Calculated properties

## reconstructed clean monoclinic HfO2(001) in which each replaced O then gave way to 2 F, at 2.8 per nm², recoil ejection of HfF from the surface, Hf at z_top − 1.21 Å (z_top = highest atom), HfF kicked as one unit along the outward normal with its shared ligands, bonded to the surface via 4 Hf-O, 1 Hf-F and 1 F-Hf, A = 1.06 nm², T = 0 K
PBEsol on r2SCAN geometries results
remark: not checked against measurements
unrelaxed removal energy of neutral HfF (all atoms fixed): 20.16 eV